[DFT (PBEsol)] InAsS3, neutral S vacancy (next to 1 As and 2 In) in a sheet, 20-atom cell, from the pure elements: defect formation enthalpy ΔHf = 1.66 eV
[DFT (r2SCAN)] monoclinic Sr-La-Ag-Al compound SrLa2Ag2Al7 (C2/m, #12), Vac_Ag^0, pure-element reservoirs, 36-atom supercell: defect formation enthalpy ΔHf = 1.03 eV
[hybrid DFT (HSE06)] trigonal scandium indium aluminum nitride (Sc2InAl3N6) (P-3m1, #164), N_i^0, pure-element reservoirs, 48-atom supercell (remark: doubtful: it includes the strain energy of another functional's geometry): defect formation enthalpy ΔHf = 4.67 eV
[DFT (r2SCAN)] cubic Mg-Zr-Rh compound Mg2ZrRh (F-43m, #216), Vac_Mg^0 (next to 4 Mg and 4 Zr), pure-element reservoirs, 32-atom supercell: defect formation enthalpy ΔHf = -1.29 eV
[DFT (r2SCAN)] Sc2AlNbO7 (Cm), neutral O vacancy (site 2 of 5), 33-atom cell, from the pure elements: defect formation enthalpy ΔHf = 6.68 eV
[SevenNet-l3i5 (machine-learned potential)] hexagonal gallium oxide (Ga2O3) (P63/mmc, #194), Vac_O^0 (4-fold site), 40-atom supercell, O-rich conditions: defect formation enthalpy ΔHf = 4.24 eV
[r2SCAN+rVV10] orthorhombic lithium manganese phosphate (LiMnPO4) (Cmcm, #63), Vac_O^0 (3-fold site), pure-element reservoirs, 28-atom supercell (remark: not the ground state): defect formation enthalpy ΔHf = 5.02 eV
[PET-OMAD-S (machine-learned potential)] Hf2Pd9Bi (P4/mmm), neutral Bi-on-Pd antisite (site 1 of 4), 24-atom cell, from the pure elements (remark: doubtful: the cell, or its vacuum, may be too small for this result): defect formation enthalpy ΔHf = 2.41 eV
[DFT (PBEsol)] monoclinic Mg2Zn4Se3Te3 (Cm, #8), Vac_Se^0 (site 2 of 3), pure-element reservoirs, 36-atom supercell: defect formation enthalpy ΔHf = 3.47 eV
[AM05] tetragonal strontium platinum indium germanide (Sr2Pt3InGe4) (P-4m2, #115), Vac_Sr^0, pure-element reservoirs, 30-atom supercell (remark: doubtful: it includes the strain energy of another functional's geometry): defect formation enthalpy ΔHf = 4.04 eV
[MACE-MPA-0 (machine-learned potential)] triclinic Ga2PSb (P1, #1), Vac_Sb^0 (site 2 of 3), pure-element reservoirs, 24-atom supercell: defect formation enthalpy ΔHf = 2.00 eV
[r2SCAN+D3(BJ)-ATM] rhombohedral Ca-Cu-Al compound CaCu2Al (R-3m, #166), H_i^0, pure-element reservoirs, 32-atom supercell (remark: doubtful: it includes the strain energy of another functional's geometry): defect formation enthalpy ΔHf = -0.38 eV
[SevenNet-l3i5 (machine-learned potential)] cubic Nb-Rh-Ni compound NbRhNi4 (F-43m, #216), Rh_Nb^0, pure-element reservoirs, 24-atom supercell: defect formation enthalpy ΔHf = 1.78 eV
[HSE06+D3(BJ)] monoclinic SnI2O6F2 (P21, #4), Vac_F^0 (site 2 of 2), pure-element reservoirs, 44-atom supercell (remark: doubtful: it includes the strain energy of another functional's geometry): defect formation enthalpy ΔHf = 4.56 eV
[hybrid DFT (HSE06)] Ba2ScPd4Sb3 (P-4m2), neutral Pd vacancy (site 2 of 3), 30-atom cell, from the pure elements (remark: doubtful: it includes the strain energy of another functional's geometry): defect formation enthalpy ΔHf = 1.41 eV
[PET-OMAD-S (machine-learned potential)] orthorhombic hafnium iridium germanide (HfIrGe) (Pnma, #62), Ir_i^0, pure-element reservoirs, 24-atom supercell: defect formation enthalpy ΔHf = 4.35 eV